First-principles data

InBiS, free-standing 2D crystal; DFT (r2SCAN); VBM depth below vacuum 5.00 eV
cubic ScCoNiGa in F-43m, neutral Co_Sc, 32-atom host supercell; r2SCAN+rVV10; density of states N(E) averaged over approximately E_F ± 0.4 eV 0.353 states/eV per atom; electron spin polarization in an energy window around E_F 32.97 %; net spin magnetic moment per cell 14 μ_B; largest single-site spin moment (m_max) 2.211 μ_B
monoclinic ordered ZnSiP0.5SbAs0.5 in C2; hybrid DFT (HSE06); heat of formation -0.13 eV/atom
monoclinic Ir3Co4Ag in P2/m, Fe_Co (site 1 of 3), 1 in every 16 substituted; DFT (LDA); density of states N(E) averaged over approximately E_F ± 0.4 eV 1.334 states/eV per atom; electron spin polarization in an energy window around E_F -22.88 %; net spin magnetic moment per cell 29.09 μ_B; largest single-site spin moment (m_max) 2.724 μ_B
ScCoNiGe2 in I-4m2; PET-OMat-S (machine-learned potential); arithmetic mean of the Voigt and Reuss shear moduli 46.69 GPa; E_Hill 124.7 GPa; C11 155.6 GPa; C12 92.05 GPa; C13 113.1 GPa; C33 213.7 GPa
triclinic PbCdSn2Se4 in P-1, Al_Pb, 1 in every 4 substituted; hybrid DFT (HSE06); theoretical largest spacing between adjacent energy levels near the Fermi level 0.974 eV; theoretical energy separation between the highest filled and lowest empty states 0.000 eV
CsKS in P4/nmm, (100) surface, 7.6 Å film; hybrid DFT (HSE06); mean distance to the closest neighbouring atom 3.138 Å; z_max − z_min of the slab's atomic positions 6.516 Å; shortest nearest-neighbor distance 2.956 Å
trigonal PtSSe in P-3m1, free-standing 2D crystal, 3 layers thick; optB88-vdW (remark: doubtful); VBM depth below vacuum 4.90 eV